Calculated properties

Task: estimate the DFT-r2SCAN result for Sc₂Ru₃Zn (R3̄m, no. 166).
Answer: width of hyperbolic range 0.00 eV and mean interband ε2 from 800 to 2500 nm 53

Q: What does DFT-r2SCAN give for Sc₄CoIr₂Zn (R3̄m, no. 166)?
A: The sizes of spin moments (with spin-orbit coupling, Co) is 1.45 μB.

Task: estimate the DFT-r2SCAN result for Ba₂Pd₃Sn₄Bi (P4̄m2, no. 115).
Answer: states at the Fermi level 0.45 per eV per atom

Task: estimate the DFT-r2SCAN result for Sc₂Mn₂GeSiC (Cm, no. 8).
Answer: formation energy -0.59 eV per atom